Computed values

Co2Pd3Ni (No. 12) / GGA-PBEsol / magnetization M: 0.9 μB/atom
ZrW3S5Te3 (No. 156) / rev-vdW-DF2 / atomic volume: 21 Å3/atom
Au12In3Sn (No. 123) / r²SCAN / atomic volume: 19 Å3/atom
ordered Hf0.5Zr1.5MoSi2 (No. 38), biaxially strained by +2% in the (001) plane, cell otherwise fixed / HSE / DOS near E_F (about ±0.2 eV): 0.278 states/eV per atom / energy difference ΔE with respect to the unstrained lattice: 16.93 meV atom⁻¹ / mean in-plane normal stress in the tension-positive convention: 7.653 GPa
HoIr3Cu2 (No. 191), with the lattice vectors of HoCo3Cu2 / r²SCAN / DOS near E_F (about ±0.2 eV): 1.439 states/eV per atom / near-E_F spin polarization: -41.26 % / highest spin magnetic moment among all atomic sites: 3.683 μ_B
BaMgAu2Zn (No. 5) / optB88-vdW (remark: doubtful: it includes the strain energy of another functional's geometry) / relative energy vs. I-4m2 ordering: 11.32 meV atom⁻¹
YGeTaO6 (P-31c) / SCAN+rVV10 / atomic volume: 12 Å3/atom
BeIn5O8 (F-43m) / r²SCAN / volumetric mass density: 6.636 g/cm^3 / average nearest-neighbor distance: 2.021 Å / lattice parameter a: 8.929 Å / average Be-site bond length (4 nearest neighbors): 1.829 Å